Simulation summary

| Crystal | Case | Theory | Remark | Electronic energy of the reactant complex relative to the isolated reactants [kJ mol⁻¹] | Electronic energy of the first transition state (Si-O bond formation) relative to the separated reactants [kJ mol⁻¹] | Electronic energy of the adduct intermediate relative to the separated reactants [kJ mol⁻¹] | Electronic energy of the second transition state relative to the separated reactants (Si-O forms, Si-Si breaks, O-O breaks and H transfer) [kJ/mol] | ΔE<sub>elec</sub> of the product complex vs. separated reactants [kJ mol⁻¹] |
|---|---|---|---|---|---|---|---|---|
| solution-phase oxidation by HO<sub>2</sub>⁻ of the Si–Si linkage in SiH<sub>2</sub>(OH)–SiH<sub>3</sub> (a cluster mimicking silicon, with water as solvent) | 3 extra explicit H2O, [etchant] = 1 M, multistep oxidation pathway | ωB97M-V/SMD//B3LYP-D4 | this method missed its lab check | -65.1 | -45.8 | -63.6 | -41.0 | -608.7 |